According to HSE06 + SOC, p-type carriers in CdTe has a thermopower S with 1e+18 carriers/cm³ at 600 K of 558 uV/K, a thermopower S with 1e+19 carriers/cm³ at 600 K of 361 uV/K, a thermopower S with 1e+20 carriers/cm³ at 600 K of 177 uV/K and a thermopower S with 1e+21 carriers/cm³ at 600 K of 60 uV/K.
At the r²SCAN level, monoclinic Ga2S3 (space group Cc) shows a cv at 298 K of 0.469 J/(g K).
According to r2SCAN+rVV10, InAl2Sb3 (space group Cc) (at 300 kelvin) has an ω at 50% κph accumulation of 30 cm-1 and an ω at 90% κph accumulation of 79 cm-1.
At the r2SCAN + SOC level, p-type carriers in ordered Sr0.8Ca0.2S (space group I4/mmm) shows a peak τ-scaled power factor σS²/τ at 300 K under the constraint abs(S) ≥ 100 μV K⁻¹ of 8.2 ×10¹⁰ W/(m K² s).
At the HSE06 + SOC level, Ca4Hf4O11 (space group Pm) shows an intrinsic electrical conductivity divided by the relaxation time at 900 K of 0.00043 ×10¹⁸ per Ω m s.
At the r2SCAN+rVV10 level, InSbS4 (space group P2/m) (at 600 kelvin) shows a lattice thermal conductivity along the a axis within a single 100 nm grain of 3.5 W m-1 K-1, a grain-interior phonon thermal conductivity parallel to b at 100 nm grain size of 4.1 W m-1 K-1 and a c-axis κph within one 100 nm crystallite of 0.58 W m-1 K-1.
According to r2SCAN + SOC, holes in AgMg2AlS4 (space group I-42m) has a (S²σ/τ)_max at T = 300 K of 18 ×10¹⁰ W/(m K² s), a (S²σ/τ)_max at T = 600 K of 28 ×10¹⁰ W/(m K² s) and a (S²σ/τ)_max at T = 900 K of 32 ×10¹⁰ W/(m K² s).
At the r2SCAN + SOC level, p-type carriers in BaCa2MgSi2O8 (space group P-3) (remark: The holes are so heavy that they may hop rather than move in bands, which the calculation assumes) shows a (S²σ/τ)_max at T = 300 K of 15 ×10¹⁰ W/(m K² s), a (S²σ/τ)_max at T = 600 K of 19 ×10¹⁰ W/(m K² s) and a (S²σ/τ)_max at T = 900 K of 20 ×10¹⁰ W/(m K² s).